Simulation summary

When the band of the O-H stretch of OH bonded to Hf and Si (one mode per cell) at the reacting site after the step O-HfCl(OH)2* + H2O → O-Hf(OH)3* + HCl (earlier: HfCl4 binds at O-H and loses Cl as HCl, then H2O replaces the grafted group's Cl with OH, releasing HCl (twice)) on α-cristobalite SiO2(101) with a single-silanol density of 4.9 nm⁻² (lateral cell size 1.6 nm²) is calculated with PBEsol (remark: not checked against measurements; the product may have lower forms), the infrared band strength per cell for out-of-plane polarisation is 20 km/mol.